First-principles data

surface reaction Co(CH2CHCH2)(CO)2_ads → Co(CO)2_ads + CH2CHCH2_ads at the Al/Co-terminated (110) surface of CoAl; optB88-vdW//rev-vdW-DF2 (remark: the same calculation in rev-vdW-DF2 missed its lab check; no saddle was found on the path); barrier along the proposed path, relative to the adsorbed reactant: 0.84 eV
carbon [Fd-3m], substitutional cerium, +2 charge state, 1 × 10²⁰ defects per cm³, excluding phonon scattering by free carriers; r2SCAN + T-matrix and Boltzmann transport (remark: this method missed its lab check on dopants that give free carriers); κL (300 K, defect mass perturbation only): 512 W m⁻¹ K⁻¹; lattice thermal conductivity κL at 300 K including only the force-constant perturbation of the defect: 751 W m⁻¹ K⁻¹
bare ruthenium(0001), reaction Ru(dmbd)(CO)3 → C9H9O3Ru* + H* (by C-H scission; Ru(dmbd)(CO)3 = tricarbonyl(2,3-dimethylbutadiene)ruthenium) at a full inhibitor layer of 3-hexyne (bound by hexyne → C6H9* + ½ H2; 3.2 per nm²), slab cell with a surface area of 1.57 nm²; r2SCAN+rVV10 (remark: not checked against measurements; a product has no bond to the surface, and might desorb; the inhibitors move aside, over an unknown barrier); ΔE_rxn (separated reactants → adsorbed products): 0.93 eV
rutile TiO2, (001) film strained 50% of the way to the lattice of RuO2, space group P42/mnm; HSE06 on r2SCAN+rVV10 geometries (remark: not checked against measurements); calculated band gap Eg: 3.43 eV
SnCl4 + HCOOH → Sn(HCOO)Cl3 + HCl protolysis transition state in the gas phase, singlet pathway; ωB97X-D3(BJ); incipient H–Cl bond distance: 1.34 Å; Mayer bond order between the bond-forming H and Cl atoms: 0.83
one adsorbed Mo atom on an Rh(110) substrate; transition-state theory on PBEsol (remark: the same calculation in r2SCAN+rVV10 missed its lab check on barriers; the adatom is metastable, as it's lower once it enters or rearranges the surface; the prefactor is assumed, and may be tenfold off); exchange rate per path with a surface atom at 25 °C: 58000 s⁻¹; exchange rate per path with a surface atom at 100 °C: 1.9e+06 s⁻¹; exchange rate per path with a surface atom at 250 °C: 1e+08 s⁻¹; exchange rate per path with a surface atom at 400 °C: 9.1e+08 s⁻¹
a 3-atom Bi cluster on W(110), lowest flat-lying form; r2SCAN+rVV10; smallest Bi-Bi separation within the cluster: 3.25 Å; minimum distance to surface W atoms: 2.76 Å; overall charge state of the cluster from Bader charge analysis: -0.37 e; net Hirshfeld spin moment of the cluster: 0.0 μB; adhesion energy from a single-point free-cluster reference at the supported geometry (positive if bound): 10.27 eV
pair of neutral Ba and Hf atoms in vacuum, lowest potential curve found, separated-atom asymptote set to zero; scalar-relativistic r2SCAN (remark: not checked against measurements); potential energy of interaction with the atoms 0.9 Å apart: 478.9 eV; potential energy of interaction with the atoms 1 Å apart: 306.5 eV
amorphous SiO2 of low density, one Kr atom; transition-state theory on r2SCAN on r2SCAN+rVV10 geometries (remark: not checked against measurements; the glass is a bond-switching model; may hold only below about 10^5 Pa; uncertain by an order of magnitude or more; a real film may be far more permeable); log10 permeability in mol/(m s Pa) at 25 °C (dilute-gas limit, median of 5 cells): -20.4
Y,Nb-codoped polar orthorhombic HfO2 (Pca2₁) with 12.5% Y and 12.5% Nb on the cation sites, zero external stress, one Hf24Y4Nb4O64 SQS supercell, one domain, index 1 for the long axis and 3 for the polar axis, pointing along P relative to fluorite; DFT (PBEsol) (remark: not checked against measurements); d33: -2.4 pm/V; d31: -4.0 pm/V; d32: -2.0 pm/V; d15: -3.5 pm/V; d24: 9.6 pm/V; effective thin-film piezoelectric constant d33,f, clamped in plane, along c: -4.26 pm/V
clean (110) surface of molybdenum, Ta atom (bonded to 5 Cl, and to 2 Mo of the surface) of intact adsorbed TaCl5, adsorbate coverage of 0.89 per nm²; r2SCAN on r2SCAN+rVV10 geometries (remark: at best metastable, as a reacted form is lower); net Bader charge of the tantalum atom in the ground state: 1.72 e; atoms-in-molecules (AIM) charge on Ta with the core vacancy present and its charge counted: 1.19 e; change in adsorbate Bader electron population from the ground state to the core-hole state (overestimates electron transfer): 1.33
tetragonal rutile stannic oxide, copper diffusing interstitially, path: the lowest for long-range travel along one line, charge +1; DFT (r2SCAN) (remark: not checked against measurements); minimum eigenvalue of ΔPij = Pij(saddle) − ⟨Pij(ground state)⟩, averaged over orientations, P being the elastic dipole tensor (positive for expansion): -1.9 eV; middle eigenvalue of ΔP = P_saddle − ⟨P_ground state⟩, with ⟨ ⟩ the average over orientations (positive for lattice expansion): -1.9 eV; largest principal value of the saddle-point elastic dipole tensor relative to the orientationally averaged ground-state dipole tensor (positive for lattice expansion): -1.4 eV
antipolar Pbca-HfO2 with 3.12% O-site vacancies that are not charge-compensated, relaxed lattice, Hf32O62 simulation cell; DFT (r2SCAN) (remark: not checked against measurements); energy referenced to the polar Pca21 structure: -16.4 meV per formula unit
tetragonal stannous oxide, scandium substitutional on tin; r2SCAN+rVV10 with HSE06 band edges + a hydrogenic model with r2SCAN's band mass (remark: an unsure finite-size correction; less sure for a partly filled d or f shell; this method missed its lab check); (0/+1) CTL above the VBM: 0.26 eV; (0/+1) CTL below the CBM: 0.01 eV
anatase TiO2 co-doped with 1 Al on Ti and 1 F on O sites per 16 formula units, unstressed, most stable arrangement identified, Pm space group; HSE06 on r2SCAN+rVV10 geometries (remark: not checked against measurements); calculated band gap Eg: 3.72 eV
TiO2(001) (anatase, hydroxylated, terminal OH at 4.7 nm⁻²), surface O atom (bonded to H and Ti, and to Ti of the adsorbate; donating an H bond to O; 0.1 Å below the adsorbate-free surface's top heavy atom) beside the adsorbed product of the step O-H* + Ti(OiPr)4 → O-Ti(OiPr)3* + iPrOH, adsorbate coverage of 0.78 per nm²; PBEsol ΔSCF on r2SCAN+rVV10 geometries (remark: its lab check passed, but had no case like this; the real surface's full reconstruction is left out; the product may have lower forms); O 1s BE (vs. E_vac of the adsorbate-free surface, one-point calibration to experiment): 536.77 eV; O 1s binding energy shift relative to the substrate peak: 1.08 eV